Computed values

- lone Ru adatom at a step of Ta(110) whose edge runs along a close-packed row: r²SCAN+rVV10 (remark: this method missed its lab check on barriers; the program warned about an electronic state; the slab's magnetism may be an artefact) E_a for hopping on the upper terrace 0.641 eV, E_a for step descent by hopping (initial state at the upper step edge) 1.901 eV, Schwoebel barrier for hopping over the step edge (descent saddle less terrace saddle) 1.202 eV, E_a for step descent by exchange (initial state at the upper step edge) 0.764 eV, Ehrlich–Schwoebel barrier for exchange (step-descent saddle energy minus terrace saddle energy) 0.065 eV
- stepped Cu(100) with a single Cu adatom and a close-packed step having Bi at every second edge position: DFT (PBEsol) (remark: the same calculation in r2SCAN+rVV10 missed its lab check on barriers; the adatom is metastable, as it's lower once it enters or rearranges the surface; it may sink or react before it hops; the added element's arrangement is assumed) E_a for hopping on the upper terrace 0.631 eV, E_a for hopping along the step foot 0.486 eV, E_a for step descent by hopping (initial state at the upper step edge) 0.872 eV, Schwoebel barrier for hopping over the step edge (descent saddle less terrace saddle) 0.525 eV, E_a for step descent by exchange (initial state at the upper step edge) 0.027 eV, Ehrlich–Schwoebel barrier for exchange (step-descent saddle energy minus terrace saddle energy) -0.320 eV
- lone iridium adatom at a B step on Ir(111) whose edge has manganese in every second site: r²SCAN+rVV10 (remark: this method missed its lab check on barriers; the adatom is metastable, as it's lower once it enters or rearranges the surface; the added element's arrangement is assumed) E_a for hopping on the upper terrace 0.351 eV, E_a for hopping along the step foot 0.775 eV, E_a for step descent by hopping (initial state at the upper step edge) 1.094 eV, Schwoebel barrier for hopping over the step edge (descent saddle less terrace saddle) 0.468 eV, E_a for step descent by exchange (initial state at the upper step edge) 0.317 eV, Ehrlich–Schwoebel barrier for exchange (step-descent saddle energy minus terrace saddle energy) -0.309 eV
- lone rhodium adatom at a B step on Rh(111) whose edge has silver in every second site: RPBE (remark: the same calculation in r2SCAN+rVV10 missed its lab check on barriers; the adatom is metastable, as it's lower once it enters or rearranges the surface; the added element's arrangement is assumed) E_a for hopping on the upper terrace 0.215 eV, E_a for hopping along the step foot 0.516 eV, E_a for step descent by hopping (initial state at the upper step edge) 1.219 eV, Schwoebel barrier for hopping over the step edge (descent saddle less terrace saddle) 0.915 eV, E_a for step descent by exchange (initial state at the upper step edge) 0.370 eV, Ehrlich–Schwoebel barrier for exchange (step-descent saddle energy minus terrace saddle energy) 0.066 eV
- single ruthenium adatom at a B step with a triangular microfacet on Ru(0001), with Al in every third edge site: RPBE (remark: the same calculation in r2SCAN+rVV10 missed its lab check on barriers; functionals disagree on its spin; the added element's arrangement is assumed) E_a for hopping on the upper terrace 0.782 eV, E_a for hopping along the step foot 0.611 eV, E_a for step descent by hopping (initial state at the upper step edge) 0.693 eV, Schwoebel barrier for hopping over the step edge (descent saddle less terrace saddle) 0.162 eV, E_a for step descent by exchange (initial state at the upper step edge) 0.312 eV, Ehrlich–Schwoebel barrier for exchange (step-descent saddle energy minus terrace saddle energy) -0.218 eV
- lone Ni adatom at a step of Mo(110) whose edge runs along a close-packed row: RPBE (remark: the same calculation in r2SCAN+rVV10 missed its lab check on barriers) E_a for hopping on the upper terrace 0.404 eV, E_a for hopping along the step foot 0.439 eV, E_a for step descent by exchange (initial state at the upper step edge) 0.950 eV, Ehrlich–Schwoebel barrier for exchange (step-descent saddle energy minus terrace saddle energy) 0.704 eV
- single Al adatom at a step running parallel to the close-packed rows of Al(100): RPBE (remark: the same calculation in r2SCAN+rVV10 missed its lab check on barriers) E_a for hopping on the upper terrace 0.524 eV, E_a for hopping along the step foot 0.259 eV, E_a for step descent by hopping (initial state at the upper step edge) 0.663 eV, Schwoebel barrier for hopping over the step edge (descent saddle less terrace saddle) 0.141 eV, E_a for step descent by exchange (initial state at the upper step edge) 0.322 eV, Ehrlich–Schwoebel barrier for exchange (step-descent saddle energy minus terrace saddle energy) -0.200 eV
- single Ru adatom at a square-microfacet (A-type) step on the Co(0001) surface: r²SCAN+rVV10 (remark: this method missed its lab check on barriers) E_a for hopping on the upper terrace 0.033 eV, E_a for hopping along the step foot 0.168 eV, E_a for step descent by hopping (initial state at the upper step edge) 1.094 eV, Schwoebel barrier for hopping over the step edge (descent saddle less terrace saddle) 1.173 eV, E_a for step descent by exchange (initial state at the upper step edge) 0.183 eV, Ehrlich–Schwoebel barrier for exchange (step-descent saddle energy minus terrace saddle energy) 0.261 eV